First-principles data

ordered Ga0.5Al0.5Sb0.25As0.75 (#8) ((010) in-plane biaxial strain of +1.5%) was studied in HSE06@PBE, where its calculated minimum vertical band gap equals 0.909 eV.
Within hybrid DFT (HSE06), a 2D slab of SnS (+3.2% uniaxial strain along the shortest lattice vector, other dimensions fixed) (remark: doubtful: the k-points may have missed a band edge, or a crossing of bands) is found to have a calculated minimum vertical band gap of 1.852 eV.
Within DFT (r2SCAN), CdZn6Se3Te4 (#160) is found to have a calculated minimum vertical band gap of 0.573 eV.
BeCd2ZnSe4 (#6) ((100) in-plane biaxial strain of +1.5%) was studied in revPBE, where its calculated minimum vertical band gap equals 1.107 eV.